First-principles data

LaB3O6 in C2/c by r2SCAN with the gap of HSE06, with independent particles -> k$_{film}$(365 nm) 0.00, thin-film refractive index (n) at λ = 365 nm 1.74
SrCuZnF$_7$ in P2$_1$/c by r2SCAN+U -> calculated density 4.83 g/cc, E$_{hull}$ (compound itself excluded from the hull) -21 meV per atom